Calculated properties

| crystal | space group | case | method | remark | E_surf [J/m2] |
|---|---|---|---|---|---|
| MgZnO2 | Pmc21 | (010) surface, 5.6 Å film | DFT (r2SCAN) | - | 1.36 |
| MgPb | Pmma | (100) surface, 13.3 Å film | EAM (force field) | - | 0.42 |
| Ni2PdCo | C2/m | (010) face, t_film = 7.8 Å | EAM (force field) | - | 1.92 |
| rocksalt ScSe | - | (001) face, t_film = 10.8 Å | PET-OMat-S (machine-learned potential) | - | 0.25 |
| TiSi | Cmmm | (100) face, t_film = 14.5 Å | DFT (LDA) | doubtful: it includes the strain energy of another functional's geometry | 2.02 |
| SnGe2SeTe2 | P3m1 | (11-20) face, t_film = 6.4 Å | rSCAN | doubtful: it includes the strain energy of another functional's geometry | 0.35 |
| L10-ordered GaMn | - | (110) face, t_film = 7.7 Å | DFT-PBEsol | doubtful: it includes the strain energy of another functional's geometry | 1.83 |
| AlB2N2P | Imm2 | (100) surface, 6.7 Å film | DFT (r2SCAN) | doubtful: it includes the strain energy of another functional's geometry | 0.57 |